First-principles data

* RaSrTi$_2$O$_6$ (P4/mmm, no. 123): r2SCANh (remark: without LO-TO splitting) highest-frequency Γ mode without LO–TO splitting 724 cm^-1
* InAl$_2$N$_3$ (Cmc2$_1$, no. 36): r2SCAN with the gap of HSE06, with independent particles imaginary part of the film's refractive index at 193 nm 0.73, film n at 193 nm 2.61
* Ag$_2$GaBSe$_4$ (I$\bar{4}$, no. 82): r²SCAN shear modulus 15 GPa, elastic modulus 43 GPa
* (211)-oriented ZrNi$_4$Zn surface (F$\bar{4}$3m, no. 216), no spin: r²SCAN surface energy 2.27 J m-2
* Ti$_5$Ge$_3$ (P6$_3$/mcm, no. 193): r2SCAN, from the optical spectrum intraband plasma frequency 2.40 eV
* Li2CaSiO4 (I-42m): r²SCAN volumetric mass density 2.97 g/cm3, energy relative to competing phases -19 meV per atom, cohesive energy (E$_{coh}$) 5.57 eV atom⁻¹
* HfGeO$_4$ (I4$_1$/a, no. 88): PBE0 E$_{form}$ -2.70 eV atom⁻¹
* K$_2$Ga$_4$O$_7$ (P$\bar{3}$1m, no. 162): PBE0 electronic contribution to the dielectric constant 3.31, lowest Γ-point optical vibrational wavenumber 96 cm^-1, highest Γ-point phonon frequency including LO–TO splitting 840 cm^-1
* ZrTaN (P4/nmm, no. 129): GGA-PBEsol lowest Γ-point optical vibrational wavenumber 122 cm^-1, maximum phonon frequency ω$_{max}$ at the Gamma point (no NAC) 578 cm^-1, RMS phonon frequency 316 cm^-1
* Sc$_4$GeS$_2$ (I4/mmm, no. 139): r²SCAN bulk modulus B 82 GPa
* Sc$_3$O$_2$N (Immm, no. 71): r²SCAN V/N 11.1 Å3/atom
* cuspidine-type Gd$_4$Ga$_2$O$_9$: HSE calculated bandgap energy 5.22 eV
* HgP$_2$ (P6$_3$/mmc, no. 194): Boltzmann transport with scattering in proportion to the density of states (r2SCAN's bands fitted to HSE06's, with spin-orbit coupling) undoped Seebeck coefficient at 600 K (scattering rate proportional to the DOS) 164 μV/K, n-type Seebeck coefficient S (n = 10²¹ cm⁻³, T = 600 K, τ⁻¹ ∝ DOS) -29 μV/K, thermopower at 600 K for hole doping of 10²¹ cm⁻³ in the DOS scattering model -5 μV/K
* InGa2N3 (Cmc21): Boltzmann equation in r2SCAN wave-like tunneling fraction of the lattice thermal conductivity at 300 K from the Boltzmann transport equation with r2SCAN 0.00 %, ratio of maximum to minimum directional lattice thermal conductivity at 300 K from the Boltzmann transport equation with the r2SCAN functional 1.10, r2SCAN BTE phonon thermal conductivity κ$_{ph}$ in the direction of poorest heat conduction at 300 K 62.91 W/(m·K), average frequency-normalised phonon broadening at 300 K at the r2SCAN level 0.3 %, r²SCAN-calculated mean κ$_{ph}$ at 300 K 66.4 W/(m·K)
* (31$\bar{2}$)-oriented Sc$_3$Ti$_2$N$_4$ surface (C2/m, no. 12): r²SCAN surface energy 1.47 J m-2
* Y$_4$GeS$_3$ (Cmmm, no. 65): r²SCAN E$_{form}$ -2.02 eV atom⁻¹
* CaSnI4 (C2/m): HSE magnetic moment per atom 0.00 μ_B/atom
* (105)-oriented YCo$_2$Ge$_2$ surface (I4/mmm, no. 139): r²SCAN surface energy 1.43 J m-2
* Sr$_2$PdGa (R3m, no. 160): r²SCAN photon-energy span of the hyperbolic band 0.00 eV, C*$_{ab}$ 7, CIELAB L* 81, color coordinate a* 2, b* (yellowness/blueness) 7, minimum principal-axis plasma energy ħω_p,min 3.68 eV
* ordered ZnGe$_{0.5}$Si$_{0.5}$P$_2$ (I$\bar{4}$, no. 82), temperature: 300: HSE lattice thermal conductivity along the most conductive direction at 300 K from the Boltzmann transport equation with HSE06 30.47 W/(m·K), isotropic average of κ$_l$ at 300 K in the absence of isotopic disorder (HSE06 Boltzmann transport calculation) 31.39 W/(m·K), four-phonon scattering rate normalized to the total rate for heat-carrying phonons at 300 K (BTE at the HSE06 level) 6.0 %, HSE06 BTE mean free path Λ$_{50}$ at 50% thermal conductivity accumulation at 300 K 654.7 nm, phonon thermal conductivity along a at 300 K from the BTE with HSE06 force constants 30.47 W/(m·K), κ$_{lat}$ along the b axis at 300 K from the phonon Boltzmann equation in HSE06 30.47 W/(m·K)
* TiTa$_3$N$_4$ (Pm$\bar{3}$m, no. 221): r2SCAN, from the Fermi surface average plasma frequency 10.20 eV
* G-phase Hf$_6$Co$_{16}$Ge$_7$: r²SCAN photon-energy span of the hyperbolic band 0.00 eV, C*$_{ab}$ 2, CIELAB L* 80, color coordinate a* 1, b* (yellowness/blueness) 2, minimum principal-axis plasma energy ħω_p,min 1.95 eV
* Zn$_2$AsN$_3$ (Cmc2$_1$, no. 36): r²SCAN V/N 11.5 Å3/atom
* Sr2Hf7O16 (R-3): HSE calculated direct gap E$_g$^dir 6.34 eV